Simulation summary

We ran r²SCAN on Ni6Pt4Co3Fe [Pm, monoclinic] (remark: doubtful: it includes the strain energy of another functional's geometry) and found that its energy of mixing from Co2Pt2Ni3 and Fe2Pt2Ni3 in the R-3m structure is -8.730 meV/atom.